DFT results

* As on Si's site with added H near the interface of HfO2/SiO2 on Si0.75Ge0.25(001) strained to Si, 3.1 Å into the Si0.75Ge0.25 from interface 1, the upper (001) face of Si0.75Ge0.25 against SiO2: HSE06 hybrid DFT (remark: one site in one model; a metastable level; the passivant doesn't stay bonded at the defect; this method missed its lab check) transition level above valence band of Si0.75Ge0.25 (+2/+1) 0.03 eV